Computed values

amorphous InGaZnO4, O atom (bonded to 2 In and 1 Ga; 2.86 Å from the defect) at an O vacancy (charge 0; the missing O was bonded to 2 Ga and 1 Zn; nearest metals Ga at 1.1 Å, Zn at 2.1 Å, Ga at 2.8 Å, Ga at 3.0 Å and Ga at 3.2 Å) by LAK on r2SCAN geometries (remark: such values missed their lab check; a learned potential made the glass) → ¹⁷O quadrupole coupling constant (C_Q) 4.88 MHz
non-crystalline In–Ga–Zn oxide with [In]:[Ga]:[Zn] = 2:1:3, O atom (bonded to 3 In and 1 Zn at 2.06 to 2.43 Å), melt-quench model no. 1, without defects by r2SCAN with semicore states (remark: such values missed their lab check; a learned potential made the glass) → ¹⁷O quadrupole coupling constant (C_Q) 5.19 MHz